DFT results

formula	symmetry	case	method	remark	result	experiment
monoclinic Cs2InCuO2	C2/m	-	DFT-PBEsol	-	bulk modulus 13 GPa	-
rhombohedral Sb2S3	R-3m	biaxially strained by -0.5% in the (0001) plane	DFT (LDA)	-	calculated band gap Eg 0.18 eV	unstrained Sb2S3 (Pnma): band gap = 1.63 eV (300 K, direct)
trigonal Al2Cu	P-3m1	uniaxial [1-100] strain of +1%	DFT-PBEsol	-	lowest ω_opt(Γ) (< 0 if imaginary) 159.6 cm-1	-
tetragonal CdIn2Se4	I-4	constrained to the ZnIn2Se4 lattice	DFT-PBEsol	-	average nearest-neighbor distance 2.584 Å; average nearest-neighbor distance at the 4-coordinate Cd site 2.610 Å	-
tetragonal Ba3GeSe4	P4/mmm	-	DFT-PBEsol	without LO-TO splitting	top zone-centre optical mode 192 cm-1	-
rhombohedral Al3B2N3Sb2	R3m	at 4 GPa	DFT-r2SCAN	-	calculated band gap Eg 0.00 eV	-
ScTaInC	P63mc	-1.6% biaxial strain in the (0001) plane	DFT-PBE	-	DOS within ~0.2 eV of EF 0.299 states/eV per atom	-
Li4AsH	I41/a	-2.25% uniaxial strain along [001]	revPBE	-	average volume per atom 15.6 Å³ per atom	-